DFT results

Within DFT-HSE06, oxygen vacancy with 2 incorporated fluorine atoms near the interface of monoclinic HfO2(001) on amorphous SiO2 (distance to interface 1 = 5.9 Å, in m-HfO2) (remark: one site in one model; shallow levels aren't counted; its depth differs with its charge) is found to have a stable charge state with the Fermi level at the VBM of monoclinic HfO2 of 2 e and a thermodynamically stable charge q with E_F at E_C of monoclinic HfO2 of -2 e.